We ran DFT-r2SCAN on the (11-20) face of BaRh₂Zn (space group R3m, No. 160) (d_slab = 6.6 Å) and found that its density of states within about 0.2 eV of the Fermi level is 0.994 states/eV per atom.